Calculated properties

When adsorbed SiHCH<sub>3</sub> on Si-terminated TaSi<sub>2</sub>(10-12) is calculated with rev-vdW-DF2 (remark: this method missed its lab check; the surface itself rearranges), the formation energy (against CH4(g), SiH4(g) and H2(g)) is -0.80 eV.
When an O vacancy in cubic yttrium oxide [No. 206] (M<sub>tot</sub> = 0 μ_B at q = 0, M<sub>tot</sub> = 1 μ_B at q = -1) is calculated with r2SCAN (remark: from an extrapolated curve; such values missed their lab check), the relaxation energy (charge -1, from the geometry of charge 0) is 0.67 eV and the Huang Rhys factor (charge -1, from the geometry of charge 0) is 16.
When the reaction CH3CH2CH2CH2* → CH3CH2CH2CH* + H* on Co(0001) is calculated with optB88-vdW//rev-vdW-DF2 (remark: the same calculation in rev-vdW-DF2 missed its lab check), the activation barrier from the adsorbed reactant is 0.52 eV.
We ran transition-state theory on rev-vdW-DF2//r2SCAN+rVV10 on the reaction [C6H6N]* + Hf(MeCp)2Me(OMe) → Me* + [C6H6N]Hf(MeCp)2(OMe) (Hf(MeCp)2Me(OMe) = methoxo(methyl)bis(methylcyclopentadienyl)hafnium) at a full inhibitor layer of aniline (bound by aniline + OH* → C6H6N* + H2O; 4.2 per nm²), less one molecule per cell, on amorphous HfO2 with 6.7 OH per nm² (1.19 nm² cell, gas at 10 Pa) (remark: not checked against measurements; one patch of a glass that a learned potential made; with estimated vibrations) and found that its log10 of the net rate per site in s⁻¹, ignoring competing reactions (150 °C) is -24.8, its log10 of the net rate per site in s⁻¹, ignoring competing reactions (250 °C) is -20.8 and its log10 of the net rate per site in s⁻¹, ignoring competing reactions (350 °C) is -18.1.
We ran r2SCAN on a Si vacancy in α-quartz silica [No. 154] (net charge 0 e) (remark: such values missed their lab check) and found that its initial-state O 1s binding-energy shift from the perfect crystal (one atom 1.2 Å from the defect's centre) is 0.04 eV, its initial-state O 1s binding-energy shift from the perfect crystal (one atom 1.7 Å from the defect's centre) is 3.68 eV, its initial-state O 1s binding-energy shift from the perfect crystal (one atom 1.8 Å from the defect's centre) is 1.65 eV, its initial-state O 1s binding-energy shift from the perfect crystal (one atom 1.9 Å from the defect's centre) is 1.42 eV, its initial-state O 1s binding-energy shift from the perfect crystal (one atom 3.1 Å from the defect's centre) is 0.22 eV and its initial-state O 1s binding-energy shift from the perfect crystal (one atom 3.2 Å from the defect's centre) is -0.02 eV.
When wurtzite Al<sub>0.75</sub>Sc<sub>0.25</sub>N co-doped with Zn (2.08% of cation sites) and Si (2.08% of cation sites) (cell and ions relaxed to zero stress, single Al<sub>34</sub>Sc<sub>12</sub>SiZnN<sub>48</sub> SQS cell) is calculated with HSE06 (remark: this method missed its lab check), the calculated band gap (counting any defect levels) is 4.64 eV.
We ran DD-PBE0 on HSE06 geometries on substitutional Ni on the Si site in 4H-silicon carbide [No. 186] (4H polytype, charge 0, spin 1, on the hexagonal site of Si, about Cs symmetry, nucleus: Si with 4 C at 1.88 to 1.89 Å, 3.1 Å from the atom with the most spin, mean of 2 alike) (remark: the isotropic part lacks core polarization) and found that its isotropic ²⁹Si hyperfine coupling a is -5.90 MHz and its axial ²⁹Si hyperfine coupling b (A∥ = a + 2b) is -0.80 MHz.
We ran LAK with a full core hole on r2SCAN geometries on an O atom (neighbours Ga at 1.85 Å (which has 4 O), Zn at 1.90 Å (4 O), Zn at 1.97 Å (5 O)) in a-InGaZnO (In:Ga:Zn = 1:2:1) (pristine structure from quench run 3, 1 eV line broadening, absolute energy scale set by the measured peak of ZnO) (remark: not checked against measurements; a learned potential made the glass) and found that its peak cross-section of the O K-edge absorption (1st of 2 peaks) is 1.23 Mb and its peak cross-section of the O K-edge absorption (2nd of 2 peaks) is 0.57 Mb.
When CH<sub>3</sub>C(C)C(C)CH<sub>3</sub>_ads on ruthenium (0001) is calculated with RPBE//rev-vdW-DF2 (remark: the same calculation in rev-vdW-DF2 missed its lab check), the formation energy (against CH4(g) and H2(g)) is 6.19 eV.
When an additional O atom in a-Ti<sub>42</sub>Si<sub>8</sub>N<sub>50</sub> (averaged over supercells, no ZPE correction) is calculated with PBEsol on rescaled r2SCAN geometries (remark: not checked against measurements; a learned potential made the glass), the solution energy at the most stable site (per atom, from triplet O2 gas) is -4.40 eV.
When an O atom (bonded to 2 In and 1 Ga; 2.90 Å from the defect) at interstitial H (charge -1; as a hydroxyl; nearest metals In at 2.6 Å, Ga at 2.7 Å, In at 2.8 Å, In at 2.9 Å and In at 2.9 Å) in a-InGaZnO (In:Ga:Zn = 2:2:1) is calculated with r2SCAN (remark: such values missed their lab check; a learned potential made the glass; the structure isn't a minimum in HSE06; metals trap two of the electrons, and in HSE06 such forms are almost never as stable as charge +1; includes a lasting rearrangement of the glass), the quadrupole coupling C_Q of ¹⁷O is 4.84 MHz and the field-gradient asymmetry η is 0.35.
We ran LAK on r2SCAN geometries on InGaZnO4 (R3m) with Sn on 4% of the Ga sites (4.9×10²⁰ cm⁻³) (crystal with Ga and Zn in separate layers, periodic array of neutral dopants, at the undoped r2SCAN lattice, no spin-orbit coupling) (remark: not checked against measurements) and found that its Fermi level above the conduction band edge (undoped host with as many electrons in rigid bands) is 0.762 eV and its density of states at the Fermi level (undoped host with as many electrons in rigid bands) is 1.2e+21 per eV per cm³.